DFT results

V_O–N complex near the a-SiO₂/a-InGaZnO₄ interface (0.7 angstroms inside the InGaZnO₄ (amorphous) from interface 2) was studied in HSE06 (remark: one site in one model; the glass itself may hold the carrier; this method missed its lab check), where its (+1/-1) charge transition level above the VBM of amorphous InGaZnO₄ equals 1.91 eV. Within HISS, substitutional In on an Al site near the amorphous Al₂O₃/amorphous InGaZnO₄ interface (within a-InGaZnO₄, 0.2 Å beyond interface 1, first shell of 5 O) (remark: one site in one model; the same calculation in HSE06 missed its lab check) is found to have a (+2/0) charge transition level above the VBM of amorphous InGaZnO₄ of 1.85 eV.